[DD-PBE0 on r²SCAN+rVV10 geometries] TiO2 (structure type: anatase), film orientation: (101), biaxial strain: -2%, SG: C2/m (remark: not checked against measurements): computed VBM–CBM gap = 3.5 eV
[HSE06 on r²SCAN+rVV10 geometries] the 180° domain wall on (110) in tetragonal PbTiO3, with a and b clamped to SrTiO3 (remark: not checked against measurements): computed VBM–CBM gap (of a single domain, on the supercell's k-mesh) = 2.9 eV, computed VBM–CBM gap (with the walls, on the supercell's k-mesh) = 2.9 eV, VBM position relative to the single-domain VBM = -0.04 eV, CBM relative to the single-domain CBM = -0.02 eV
[HSE06 on r²SCAN+rVV10 geometries] Hf0.5Zr0.5O2 (polar orthorhombic Pca2₁) doped with Pb on 9.38% of the cation sublattice and charge-balanced by vacancies on 4.69% of O sites, no applied stress, one SQS realization with cell contents Zr15Hf14Pb3O61 (remark: not checked against measurements): computed VBM–CBM gap (counting any defect levels) = 4.0 eV
[HSE06 on r²SCAN+rVV10 geometries] perovskite phase of KNbO3, film orientation: (001), biaxial strain: -2%, SG: P4mm (remark: not checked against measurements): computed VBM–CBM gap = 3.0 eV
[HSE06 on r²SCAN+rVV10 geometries] halite-type GaN with antimony replacing 4.17% of the host cations, no applied stress, one SQS realization with cell contents Ga46Sb2N48 (remark: this method missed its lab check; an electronic state is unsure; a structure has almost no gap, so the k-mesh may be too coarse): computed VBM–CBM gap (counting any defect levels) = 0.0 eV
[HSE06 on r²SCAN+rVV10 geometries] vacancy-compensated Ba-doped Hf0.5Zr0.5O2 (monoclinic, P21/c) with 3.12% Ba on cation sites and 1.56% vacancies on O sites, polar-phase (111) in-plane lattice, ε_∥ = -1%, this phase in its lowest-energy epitaxial orientation, single quasirandom Zr16Hf15BaO63 supercell (remark: not checked against measurements; the monoclinic phase is strongly distorted): computed VBM–CBM gap (counting any defect levels) = 5.6 eV
[r2SCAN] P42/nmc-phase Hf0.5Zr0.5O2 whose cation sites are 3.12% Ca and whose O sites are 1.56% vacant, the vacancies compensating the dopant, polar-phase (001) in-plane lattice, ε_∥ = -2%, this phase in its lowest-energy epitaxial orientation, single quasirandom Zr16Hf15CaO63 supercell (remark: not checked against measurements): computed VBM–CBM gap (counting any defect levels) = 4.5 eV
[HSE06 on r²SCAN+rVV10 geometries] ZrO2 (polar orthorhombic Pca2₁) doped with Be on 3.12% of the cation sublattice and charge-balanced by vacancies on 1.56% of O sites, (111) film, biaxial strain ε = -2%, one quasi-random cation arrangement in a Zr31BeO63 cell (remark: not checked against measurements): computed VBM–CBM gap (counting any defect levels) = 5.1 eV
[r²SCAN+rVV10] Hf0.5Zr0.5O2:Ti (6.25 cat%) in the monoclinic P21/c phase, polar-phase (111) in-plane lattice, ε_∥ = +1%, this phase in its lowest-energy epitaxial orientation, single quasirandom Hf15Zr15Ti2O64 supercell (remark: not checked against measurements): computed VBM–CBM gap (counting any defect levels) = 3.6 eV
[LDA] non-polar orthorhombic HfO2 (space group Pbcn) co-doped with 3.12 cat.% Lu and 3.12 cat.% Ta, no applied stress, one SQS realization with cell contents Hf30LuTaO64 (remark: not checked against measurements): computed VBM–CBM gap (counting any defect levels) = 4.3 eV
[HSE06 on r²SCAN+rVV10 geometries] GaN in the NaCl (B1) structure containing 4.17% zinc and 4.17% zirconium on the metal sites, no applied stress, one SQS realization with cell contents Ga44Zn2Zr2N48 (remark: this method missed its lab check): computed VBM–CBM gap (counting any defect levels) = 1.8 eV
[r²SCAN+rVV10] the 180° domain wall on (010) in polar orthorhombic (Pca21) ZrO2, with the tetragonal pattern reversed and the polar layers in register, which is locally Pbca, at -3% biaxial strain across the polar axis (remark: not checked against measurements): computed VBM–CBM gap (of a single domain, on the supercell's k-mesh) = 4.3 eV, computed VBM–CBM gap (with the walls, on the supercell's k-mesh) = 4.3 eV, VBM position relative to the single-domain VBM = -0.01 eV, CBM relative to the single-domain CBM = -0.04 eV
[PBEsol] polar orthorhombic (Pca21) Hf0.5Zr0.5O2 with Y on 6.25% of the cation sites and compensating vacancies on 1.56% of the O sites, clamped to the polar phase's (001) plane at -3% biaxial strain, in its own lowest orientation, one quasi-random Hf15Zr15Y2O63 cell (remark: not checked against measurements): computed VBM–CBM gap (counting any defect levels) = 3.5 eV
[LDA] wurtzite AlN with Zn on 12.5% of the cation sites and Mo on 4.17% of the cation sites, stress-free, one quasi-random Al40Zn6Mo2N48 cell (remark: the same calculation in HSE06 missed its lab check): computed VBM–CBM gap (counting any defect levels) = 0.4 eV
[r²SCAN+rVV10] wurtzite AlN containing 16.7 at.% gadolinium relative to total cations, (0001) film, biaxial strain ε = +2%, one quasi-random cation arrangement in an Al40Gd8N48 cell (remark: the same calculation in HSE06 missed its lab check; 4f levels left out): computed VBM–CBM gap (counting any defect levels) = 3.6 eV
[LDA] ZrO2 in the tetragonal P42/nmc phase with 12.5% yttrium and 12.5% tantalum substitution on the cation sublattice, no applied stress, one SQS realization with cell contents Zr24Y4Ta4O64 (remark: not checked against measurements): computed VBM–CBM gap (counting any defect levels) = 3.7 eV
[r²SCAN+rVV10] sphalerite-type Al0.75Sc0.25N with In occupying 8.33% of the cation sublattice, no applied stress, one SQS realization with cell contents Al32Sc12In4N48 (remark: the same calculation in HSE06 missed its lab check): computed VBM–CBM gap (counting any defect levels) = 3.4 eV
[HSE06 on r²SCAN+rVV10 geometries] polar orthorhombic (Pca21) Hf0.5Zr0.5O2 with Si on 6.25% of the cation sites, (111) film at -1% biaxial strain, one quasi-random Hf15Zr15Si2O64 cell, lowest unconstrained path found for polarization reversal in 32 formula units: computed VBM–CBM gap (at the transition state) = 5.7 eV
[HSE06 on r²SCAN+rVV10 geometries] 8-formula-unit anatase TiO2 cell containing 1 substitutional Al_Ti and 1 interstitial H_i, energetically preferred among sampled configurations, mechanically free, P1 structure (remark: not checked against measurements): computed VBM–CBM gap = 3.7 eV
[HSE06 on r²SCAN+rVV10 geometries] ZrO2 (polar orthorhombic Pca2₁) doped with Sr on 3.12% of the cation sublattice and charge-balanced by vacancies on 1.56% of O sites, uniform cation-plane-crossing switching path through Pbcm (oxygen crosses), (111) film, ε_biax = -3%, one quasirandom Zr31SrO63 cell: computed VBM–CBM gap (at the transition state) = 4.9 eV
[PBEsol] AlN in the flat-layer P6_3/mmc-type hexagonal structure (planarity imposed), 16.7% of cation sites occupied by Yb, no applied stress, one SQS realization with cell contents Al40Yb8N48 (remark: the same calculation in HSE06 missed its lab check; 4f levels left out): computed VBM–CBM gap (counting any defect levels) = 2.3 eV
[r2SCAN] Pca2₁ HfO2 with Y on 6.25% and Nb on 6.25% of the cation sites, no applied stress, one SQS realization with cell contents Hf28Y2Nb2O64 (remark: not checked against measurements): computed VBM–CBM gap (counting any defect levels) = 3.5 eV
[LDA] layered hexagonal (held flat) AlN with Sc on 50% of the cation sites, stress-free, one quasi-random Al24Sc24N48 cell (remark: the same calculation in HSE06 missed its lab check): computed VBM–CBM gap (counting any defect levels) = 0.9 eV
[HSE06 on r²SCAN+rVV10 geometries] wurtzite GaN containing 33.3 at.% gadolinium relative to total cations, (0001) film, biaxial strain ε = +3%, one quasi-random cation arrangement in a Ga32Gd16N48 cell (remark: this method missed its lab check; 4f levels left out): computed VBM–CBM gap (counting any defect levels) = 2.6 eV